First-principles data

## vacant O site with 2 N occupying 2 adjacent O sites, near the amorphous HfO2/amorphous In2O3 interface, d_int = 1.0 Å (in a-HfO2, from interface #1)
r²SCAN results
remark: one site in one model; one charge is only metastable; involves a charge at which two N have bonded as N2 or its anion; the defect moves or rebonds away from this site; a nearby site is lower; a lower state of another sort isn't counted; includes a wider rearrangement of the stack; an unsure charge correction; its depth differs with its charge; the same calculation in HSE06 missed its lab check
defect level (+5/+4) above E_V of a-In2O3: 3.25 eV